Calculated properties

Calculations on YZn₄Ga (Cmmm, orthorhombic) with PET-OMAD-S (machine-learned potential) yield a volume of 16.6 Å3/atom.